Computed values

formula  case  method  remark  O 1s core-level binding energy (CLBE, from the surface's pre-adsorption vacuum level, aligned to one measured peak) [eV]  XPS chemical shift of O 1s from the substrate component [eV]
hydroxylated α-Al₂O₃(0001) surface with 15.3 bridging OH groups per nm²  surface O atom (bonded to 2 Al, and to Al of the adsorbate; level with the adsorbate-free surface's top heavy atom) beside the adsorbed product of the step O-AlMeCl* + O3 → O-AlCl(OOOMe)* (earlier: AlMe2Cl monomer binds at O-H and loses Me as CH4), surface coverage 0.73 nm⁻²  PBEsol ΔSCF on r2SCAN+rVV10 geometries  its lab check passed, but had no case like this; the product may have lower forms  534.19  -0.15
low-cristobalite SiO₂ (101) facet terminated by single silanols at 4.9/nm²  O atom (in C4H13N2O3Si; bonded to 2 O) of the adsorbed product of the step O-SiH(NMe2)2* + O3 → O-SiH(NMe2)(NMeCH2-OOOH)* (earlier: SiH(NMe2)3 binds at O-H and loses NMe2 as HNMe2), surface coverage 0.61 nm⁻²  PBEsol ΔSCF on r2SCAN+rVV10 geometries  its lab check passed, but had no case like this; the product may have lower forms; less sure, as electrons probably drifted into a level that the hole pulls down  540.49  2.55